DFT results

Q: What does SevenNet-0 (machine-learned potential) give for Ni2SrF6 (P-31m)?
A: The polycrystalline shear modulus in the Voigt-Reuss-Hill approximation is 25.22 GPa, the VRH-averaged elastic modulus E is 67.73 GPa, the elastic stiffness coefficient c11 is 107.7 GPa, the elastic stiffness coefficient c12 is 60.88 GPa, the elastic stiffness coefficient c13 is 55.13 GPa and the elastic stiffness coefficient c33 is 91.15 GPa.